Simulation summary

Formula  Space group  Case  Theory  MLIP migration energy for vacancy-mediated Li diffusion along the most favorable pathway [eV]
Li2BeSiO4  Pc  ion: Li, by: vacancy, directions: 1  a learned potential (on structures that it relaxed and DFT didn't)  0.48